DFT results

| crystal | space group | case | theory | remark | work function [eV] |
|---|---|---|---|---|---|
| Ag₄Zn₃(100) surface | I4/mmm | 4.6 Å thick film | hybrid DFT (HSE06) | - | 4.01 |
| AlAu₄(101) surface | I4/m | 11.6 Å thick film | DFT (PBEsol) | - | 4.98 |
| InPdTiZr(110) surface | P4mm | 10.6 Å thick film | DFT (PBEsol) | - | 4.09 |
| HfTa2Al2 | P4/mbm | (100) surface, 10.7 Å film | r2SCAN+SOC | - | 4.13 |
| Zr2TiIr2In3 | Amm2 | (010) surface, 6.4 Å film | DFT (r2SCAN) | - | 4.09 |
| Y2Al3Si2 | C2/m | (001) surface, 12.9 Å film | mBEEF | - | 3.84 |
| Au₃Cu₄Rh(100) surface | C2/m | 8.0 Å thick film | DFT (r2SCAN) | - | 4.83 |
| F₈NiPd₂(100) surface | C2/m | 8.9 Å thick film | DFT (PBEsol) | not the ground state; doubtful | 6.88 |
| Ni₄Zn | - | (110) slab, film thickness ~12 Å, {210}-oriented with respect to the parent cubic axes | hybrid DFT (HSE06) | doubtful | 4.15 |
| Ge₄PdPt₂(112̄0) surface | R3̄m | 4.0 Å thick film | DFT (r2SCAN) | - | 4.67 |
| BaPt₂Sb₂(110) surface | C2/m | 9.5 Å thick film | HSE03 | - | 3.83 |
| Pt2Se3Te | - | neutral Pt vacancy (next to 5 Se and 1 Te) in a sheet, 24-atom cell | rVV10 | doubtful | 5.32 |
| IrPdSi2 | Pmc21 | (110) surface, 9.0 Å film | r2SCAN+SOC | - | 4.58 |
| IrPd2Sn4 | - | (10-11) film, about 11 Å thick (on the ordered crystal's own axes), with Ga for the outermost Sn | DFT (PBEsol) | - | 4.44 |
| Nb₆Ta₂Ti(001) surface | C2/m | 10.0 Å thick film | DFT (PBEsol) | - | 3.99 |
| AgIn4 | I4/m | (100) surface, 10.3 Å film | WC | - | 4.03 |